Compound; System; Method; Remark; Result
H-covered Si(110); reaction GeCl2(g) + H* → GeHCl2* (insertion in a surface bond) at a surface Si atom, 1.25 nm² cell; ωB97M-V//r2SCAN+rVV10 with a CCSD(T) cluster correction; not checked against measurements; "ΔE_ads before reaction (negative if bound) -0.45 eV; reaction energy ΔE, separated reactants → product -0.91 eV"
α-cristobalite SiO2(101) surface with 4.9 single silanol groups/nm²; reaction O-H* + TiBr4 → O-TiBr3* + HBr (first ligand exchange), cell area 1.63 nm²; rev-vdW-DF2//r2SCAN+rVV10; not checked against measurements; "pre-reaction adsorption energy (negative = energetically favorable) -0.58 eV; ΔE_rxn (separated reactants → separated products) -0.21 eV; energy of reaction with all products still adsorbed, relative to the isolated reactants -0.59 eV; desorption energy of the gas-phase product 0.38 eV"
β-Si3N4(10-10) surface with 4.5 NH2 groups and 4.5 NH groups per nm²; etch step (*N)3Si(NH2) + HF(g) → (*N)3SiF + NH3(g) (HF replacing NH2), cell area 1.32 nm²; RPBE//r2SCAN+rVV10; not checked against measurements; "energy of adsorption before reaction (negative = favourable) -0.53 eV; ΔE (separated reactants → separated products) -1.06 eV; net energy change from separated reactants to separated products at the best site located -1.19 eV; reaction energy ΔE_r (free reactants to adsorbed products, desorption excluded) -1.09 eV; desorption energy of the gas-phase product 0.03 eV"
clean Si(001)-2×1; reaction NH3(g) → NH2* + H* (dissociative adsorption) at the two atoms of one dimer (bare Ge and bare Ge), 2.36 nm² cell; r2SCAN+rVV10; "not checked against measurements; the adsorbed state is at another site"; ΔE_ads before reaction (negative if bound) -1.62 eV
Co(0001) at zero adsorbate coverage; etch step HF(g) → F (on 3 Co) + H (on 3 Co) (HF breaking its H-F bond), 0.84 nm² supercell; RPBE//r2SCAN+rVV10; not checked against measurements; "adsorption energy of the reactant in the initial state, negative when bound 0.09 eV; ΔE_rxn (separated reactants → product) -0.41 eV"
hydroxylated m-HfO2(001) with 7.6 bridging OH groups per nm²; reaction O-H* + ZrCp(NMe2)3 → O-Zr(C5H5)(NMe2)2* + HNMe2 (first ligand exchange), 1.06 nm² supercell; rev-vdW-DF2//r2SCAN+rVV10; not checked against measurements; "ΔE_ads before reaction (negative if bound) -0.89 eV; ΔE_rxn from the separated reactants to the separated products -1.58 eV; reaction energy for the lowest-energy site found, between separated reactants and separated products -1.99 eV; E(adsorbed products) − E(separated reactants), before desorption -1.38 eV"
otherwise H-covered GaN(0001); "reaction H2(g) + CH3* → H* + CH4(g) (exchange with a surface group; the molecule's H atom bonds to the surface group's C atom, and the rest of the molecule stays on the surface) at a surface Ga atom, H on three top atoms in four, a neighbouring Ga bears H, 1.05 nm² cell"; rev-vdW-DF2//r2SCAN+rVV10; not checked against measurements; "ΔE_ads before reaction (negative if bound) -0.17 eV; ΔE_rxn from the separated reactants to the separated products -0.14 eV; E(adsorbed products) − E(separated reactants), before desorption -0.40 eV; desorption energy of the gaseous product 0.25 eV"
AlN(000-1):H; "reaction Mg(C5H5)2(g) + H* → MgC5H5* + C5H6(g) (exchange with a surface group; the molecule's C atom bonds to the surface group's H atom, and the rest of the molecule stays on the surface) at a surface N atom, three out of four top-layer atoms carry H, 1.00 nm² simulation cell"; HSE06-D3(BJ)//r2SCAN+rVV10; not checked against measurements; "ΔE_ads before reaction (negative if bound) -1.07 eV; ΔE_rxn from the separated reactants to the separated products -0.28 eV; E(adsorbed products) − E(separated reactants), before desorption 0.09 eV"
bare (010) surface of β-Ga2O3; reaction SiMe3(NMe2) → SiMe3* + NMe2* (dissociative adsorption), 1.37 nm² supercell; RPBE//r2SCAN+rVV10; not checked against measurements; "ΔE_ads before reaction (negative if bound) -0.33 eV; reaction energy ΔE, separated reactants → product -1.25 eV"
fluorinated monoclinic ZrO2(-111), with 18.0 F per nm²; etch step *ZrF5 + HCl(g) → *ZrF5-Cl + H (on 1 O) (HCl splitting its H-Cl bond), 1.33 nm² cell; rev-vdW-DF2//r2SCAN+rVV10; "not checked against measurements; the surface is metastable, as it has a lower form"; energy of adsorption before reaction (negative = favourable) -0.30 eV
H-covered 4H-SiC(0001) with bilayer steps, apart from the reacting sites; "reaction SiCl4(g) → SiCl3* + Cl* (dissociative adsorption; SiCl3 goes to the C atom and Cl to the Si atom) at an atom of a step's edge and the lower terrace's nearest (bare C and bare Si), 2.62 nm² supercell"; RPBE//r2SCAN+rVV10; not checked against measurements; "ΔE_ads before reaction (negative if bound) 0.21 eV; reaction energy ΔE, separated reactants → product -0.83 eV"
clean Ge(111)-2×2 with adatoms; "reaction SiHCl3(g) → SiHCl2* + Cl* (dissociative adsorption; SiHCl2 goes to the Ge adatom and Cl to the Ge rest atom) at an adatom and the nearest rest atom (bare Ge and bare Ge), 1.66 nm² cell"; HSE06-D3(BJ)//r2SCAN+rVV10; not checked against measurements; "ΔE_ads before reaction (negative if bound) -0.64 eV; reaction energy ΔE, separated reactants → product -1.06 eV"